Calculated properties

Q: What does r2SCAN+U shifted to the HSE06 gap give for VCrO3 [C2, monoclinic]?
A: The direct absorption onset at α = 1 μm⁻¹ is 2.89 eV, the computed absorption edge offset above E_g is 0.07 eV, the direct absorption onset at α = 10 μm⁻¹ is 3.06 eV, the coefficient of direct absorption for 589 nm light is 0.00 per μm and the η_max of an ideal 0.5 μm thick solar cell (direct transitions only) is 5.6 %.

Task: estimate the r2SCAN meta-GGA result for Pt2Rh9Cr [P4/mmm, tetragonal].
Answer: T_Curie 422 K, mean-field ordering temperature 621 K, paramagnetic Curie temperature θ_p 621 K and spin wave (SW) bandwidth W_SW 198 meV

Task: estimate the r2SCAN meta-GGA result for Pt3YB [P4mm, tetragonal].
Answer: shortest Pt–B bond length 2.06 Å and shortest Y–Pt bond length 2.87 Å

Q: What does r2SCAN meta-GGA give for EuCaH2Cl2 [P4mm, tetragonal]?
A: The ΔH_f is -1.76 eV atom⁻¹.

Task: estimate the r2SCAN meta-GGA result for MgCu2Ga [P63/mmc].
Answer: Cu 3d partial density of states at the Fermi level per eV per Cu atom 0.075, Ga 4s partial density of states at the Fermi level per eV per Ga atom 0.051 and Ga 4p partial density of states at the Fermi level per eV per Ga atom 0.47

Task: estimate the r2SCAN meta-GGA result for Y4La2Ge3O2 [I4/mmm, tetragonal].
Answer: elastic shear modulus 49.4 GPa, elastic modulus 124 GPa, Poisson's coefficient ν 0.25, D_calc 5.72 g/cm3, bulk modulus B 81.8 GPa and Ranganathan–Ostoja-Starzewski anisotropy index 0.41

Task: estimate the r2SCAN+U result for BaNdCo2O5 [P4/mmm].
Answer: ⟨q_Bader⟩(Ba) 1.57 e, ⟨q_Bader⟩(Nd) 2.20 e, ⟨q_Bader⟩(Co) 1.38 e and ⟨q_Bader⟩(O) -1.31 e

Task: estimate the r2SCAN meta-GGA result for Y2Pt3CuSi4 [P-4m2].
Answer: total DOS at the Fermi energy calculated with SOC 0.36 per eV per atom and E_coh with spin-orbit coupling 5.66 eV atom⁻¹

Q: What does r2SCAN+rVV10 shifted to the HSE06 gap give for C34H20CaO8 [P-1, triclinic]?
A: The long-wavelength index of refraction is 1.71, the optical dielectric constant is 2.93, the real refractive index (589 nm) is 1.79, the zero-frequency electronic birefringence Δn(0) is 0.345, the birefringence Δn at 589 nm is 0.432 and the ν_d is 11.

Q: What does r2SCAN+U shifted to the HSE06 gap give for quadruple perovskite Mn4Cu3CaO12?
A: The long-wavelength index of refraction is 2.76, the optical dielectric constant is 7.64, the real refractive index (589 nm) is 3.18, the direct absorption onset at α = 1 μm⁻¹ is 2.19 eV, the computed absorption edge offset above E_g is 0.90 eV and the direct absorption onset at α = 10 μm⁻¹ is 2.84 eV.

Q: What does r2SCAN meta-GGA give for Ga2Cr3TiC2 [P3m1, trigonal]?
A: The unscreened plasma frequency is 2.52 eV, the root-mean-square Fermi velocity is 3.02 ×10⁵ m/s, the resistivity–mean free path product (ρλ) is 25.5 ×10⁻¹⁶ Ω m², the minimum plasma energy ħω_p is 0.36 eV, the maximum plasma frequency is 3.08 eV and the ρ × λ (best axis) is 17.2 ×10⁻¹⁶ Ω m².

Q: What does r2SCAN meta-GGA give for Mg17Sr2 [R-3m, rhombohedral]?
A: The Mg–Mg nearest-neighbor distance is 3.02 Å and the shortest Sr–Mg bond length is 3.68 Å.

Q: What does r2SCAN+U give for VO2 [Pnma]?
A: The spin splitting between the valence band edges is 1.48 eV and the spin splitting between the conduction band edges is 0.85 eV.

Task: estimate the r2SCAN meta-GGA result for HfNiSrS3 [P21/m, monoclinic].
Answer: single-crystal elastic constant C11 97.7 GPa, single-crystal elastic constant C12 50.3 GPa, single-crystal elastic constant C13 59.5 GPa, single-crystal elastic constant C22 171 GPa, single-crystal elastic constant C23 45.9 GPa and single-crystal elastic constant C33 124 GPa

Task: estimate the r2SCAN meta-GGA result for RhNi3Y2 [R-3m, rhombohedral].
Answer: K_0 138 GPa

Task: estimate the r2SCAN meta-GGA result for SrCo2Ga2 [Fddd].
Answer: Sr 4d partial density of states at the Fermi level per eV per Sr atom 0.099, Co 3d partial density of states at the Fermi level per eV per Co atom 0.33, Ga 4s partial density of states at the Fermi level per eV per Ga atom 0.016 and Ga 4p partial density of states at the Fermi level per eV per Ga atom 0.17

Task: estimate the r2SCAN meta-GGA result for InAuCa2 [P4/mmm, tetragonal].
Answer: unscreened free-carrier plasma energy ħω_p 5.64 eV, smallest principal Drude plasma energy ħω_p 4.84 eV, lowest plasmon excitation energy 10.67 eV, Q_LSP (−ε′/ε″) at 633 nm 1.2, solar energy absorption of an opaque layer 30 % and fraction of daylight transmitted by a 10-nm-thick film 49 %

Task: estimate the r2SCAN+rVV10 result for SnCaNa2As2 [Pmc21, orthorhombic].
Answer: Sn 5s electron count per atom (filled states) 1.6, VBM-referenced center of mass of the occupied Sn 5s partial DOS -6.97 eV, Sn 5p electron count per atom (filled states) 2.6, As 4s electron count per atom (filled states) 1.7, VBM-referenced center of mass of the occupied As 4s partial DOS -10.29 eV and As 4p electron count per atom (filled states) 4.3

Task: estimate the r2SCAN+rVV10 result for Bi2PdNaCs [Cmcm, orthorhombic].
Answer: Bi 6p electron count per atom (filled states) 3.7 and VBM-referenced center of mass of the occupied Bi 6p partial DOS -1.86 eV

Q: What does r2SCAN with spin–orbit coupling give for La4N2TeSe2 [C2/m, monoclinic]?
A: The valence-band spin splitting Δ_v is 0.00 meV, the valence-band spin-splitting coefficient α is 0.00 eV Å, the conduction band spin-splitting energy is 0.00 meV and the spin-splitting coefficient α for conduction electrons is 0.00 eV Å.

Q: What does r2SCAN+U shifted to the HSE06 gap give for Ca2ZrMoO6 [P21/c]?
A: The 589 nm refractive index for polarization 43° off the c-axis is 1.93, the 589 nm refractive index for polarization 55° off the c-axis is 2.11 and the principal refractive index at 589 nm (43° from b) is 2.28.

Q: What does r2SCAN meta-GGA give for Fe10LaSi2 [Immm, orthorhombic]?
A: The net magnetic moment μ is 1.88 Bohr magnetons per atom.

Q: What does r2SCAN+rVV10 give for Bi6InCa2 [C2/m, monoclinic]?
A: The ρλ figure of merit along the worst transport axis is 43.3 ×10⁻¹⁶ Ω m².

Task: estimate the HSE06 hybrid DFT result for Li2HoIO6 [R-3] (remark: 4f levels left out).
Answer: computed E_g^dir 5.12 eV, computed energy gap including spin-orbit interaction 4.92 eV and computed min. direct gap (incl. SOC) 5.12 eV

Task: estimate the r2SCAN shifted to the HSE06 gap result for MnCa6N5 [P63/mcm, hexagonal].
Answer: long-wavelength index of refraction 2.30, optical dielectric constant 5.27, real refractive index (589 nm) 2.49, zero-frequency electronic birefringence Δn(0) 0.031, birefringence Δn at 589 nm 0.146 and direct absorption onset at α = 1 μm⁻¹ 2.58 eV

Task: estimate the r2SCAN+rVV10 result for VNa2CsSe4 [I-42m, tetragonal].
Answer: electric field gradient (EFG) V_zz at cesium nuclei -2.54 ×10²¹ V/m², Cs quadrupolar asymmetry parameter η_Q 0.00, abs(C_Q) for Cs 0.211 MHz, highest-frequency Cs NQR line 0.045 MHz, electric field gradient (EFG) V_zz at sodium nuclei 1.24 ×10²¹ V/m² and Na quadrupolar asymmetry parameter η_Q 0.00

Q: What does r2SCAN meta-GGA give for SnPdLi4O6 [C2, monoclinic]?
A: The cell volume per atom is 9.5 Å³/atom.

Task: estimate the r2SCAN meta-GGA result for Ag2Pd5Sc [I4/mmm, tetragonal].
Answer: unscreened free-carrier plasma energy ħω_p 4.17 eV, smallest principal Drude plasma energy ħω_p 4.02 eV, lowest plasmon excitation energy 8.06 eV, Q_LSP (−ε′/ε″) at 633 nm 0.06, solar energy absorption of an opaque layer 39 % and fraction of daylight transmitted by a 10-nm-thick film 21 %

Task: estimate the r2SCAN+rVV10 result for PuAgRbSe2S [P21/m, monoclinic].
Answer: ΔH_f -1.33 eV atom⁻¹

Q: What does r2SCAN meta-GGA give for Al4AgCa2Si3 [P-4m2, tetragonal]?
A: The ρλ figure of merit along the worst transport axis is 58.6 ×10⁻¹⁶ Ω m².

Q: What does HSE06 hybrid DFT give for C16H24Cl4N2Pd [C2, monoclinic]?
A: The computed E_g^dir is 3.46 eV and the computed energy gap including spin-orbit interaction is 3.40 eV.

Q: What does r2SCAN+rVV10 give for Sb2Se3 [P21/c, monoclinic]?
A: The ΔH_f is -0.26 eV atom⁻¹.
Experimentally, Sb2Se3 (phase not stated) has a formation enthalpy of -133 kJ/mol (298.15 K, derived from enthalpy of mixing at 935 K, liquid mixing calorimetry).